Computed values

MnRu<sub>2</sub>As in P4/mmm, #123, neutral arsenic antisite on the ruthenium site, 32-atom cell by r2SCAN+rVV10 -> mean density of states in a window of roughly ±0.4 eV centred on E<sub>F</sub> 0.534 states/eV per atom, spin polarization near the Fermi level 54.93 %, net magnetic moment of the simulation cell (spin only) 30.88 μ_B, maximum site-projected spin moment 3.676 μ_B
Cu<sub>2</sub>CdTiSe<sub>2</sub>Te<sub>2</sub> in Fmm2, #42 by PBEsol -> calculated electronic band gap 0.19 eV